Computed values

1. Cs2IrI2Cl4 [I4/mmm]: r²SCAN+rVV10 enthalpy of formation -1.32 eV per atom
2. Y2AgIn [Fm-3m]: r2SCAN enthalpy of formation -0.49 eV per atom
3. C12H9CoO4 [C2/c]: r²SCAN+rVV10 enthalpy of formation -0.28 eV per atom
4. La3UO6Cl3 [P63/m]: r2SCAN enthalpy of formation -3.46 eV per atom
5. RbIrS2 [R-3m]: r2SCAN enthalpy of formation -0.84 eV per atom
6. WMn2P12 [C2/c]: r2SCAN enthalpy of formation -0.32 eV per atom
7. Y2Cu3ZnAl4 [P-4m2]: r2SCAN enthalpy of formation -0.45 eV per atom
8. LiPdF3 [Immm]: r2SCAN enthalpy of formation -2.05 eV per atom
9. TlSr2Cu2AmO7 [Pmm2]: r²SCAN+U enthalpy of formation -2.06 eV per atom
10. AgAu2In2 [Pmmn]: r2SCAN enthalpy of formation -0.20 eV per atom
11. TlPbIrO4 [Imma]: r2SCAN enthalpy of formation -0.93 eV per atom
12. Fe2NiPt5 [Pbam]: r2SCAN enthalpy of formation -0.29 eV per atom